Compound; Space group; Theory; Absolute local spin moment on U including SOC [Bohr magnetons]
Sn2U2S7; Imm2, no. 44; r²SCAN; 1.18